{"compound": "L12 NbRh₃", "system": "Sb_Nb defect, x_Sb = 25%", "method": "vdW-DF3-opt1", "density of states within about 0.4 eV of the Fermi level [states/eV per atom]": 0.712}
{"compound": "tetragonal Ta₂VC₂Si", "space_group": "I4mm, #107", "method": "r²SCAN+SOC", "density of states within about 0.4 eV of the Fermi level [states/eV per atom]": 0.377}
{"compound": "tetragonal Ta₂WO₆", "space_group": "P4₂/mnm, #136", "method": "GGA-PBEsol", "density of states within about 0.4 eV of the Fermi level [states/eV per atom]": 0.350, "shear modulus (Hill average) [GPa]": 116.3, "Young's modulus (Hill average) [GPa]": 305.8, "elastic constant C11 [GPa]": 364.0, "elastic constant C12 [GPa]": 282.1, "elastic constant C13 [GPa]": 184.6}
{"compound": "1T-TiSe2", "space_group": "P-3m1", "system": "As substituting for Ti, 1 in 9", "method": "DFT-LDA", "density of states within about 0.4 eV of the Fermi level [states/eV per atom]": 0.304}
{"compound": "tetragonal RuPtNi₂Al₄", "space_group": "P4mm, #99", "system": "v_Pt⁰ defect, 32 atoms per supercell", "method": "r²SCAN", "density of states within about 0.4 eV of the Fermi level [states/eV per atom]": 0.381}
{"compound": "Zr3Ni", "space_group": "Cmcm", "method": "GGA-PBEsol", "density of states within about 0.4 eV of the Fermi level [states/eV per atom]": 1.056}
{"compound": "trigonal WMo₂AlN₄", "space_group": "P3m1, #156", "method": "optPBE-vdW", "density of states within about 0.4 eV of the Fermi level [states/eV per atom]": 0.568}
{"compound": "tetragonal Ru₂NiB₂", "space_group": "P4/mbm, #127", "method": "DFT-LDA", "density of states within about 0.4 eV of the Fermi level [states/eV per atom]": 0.648}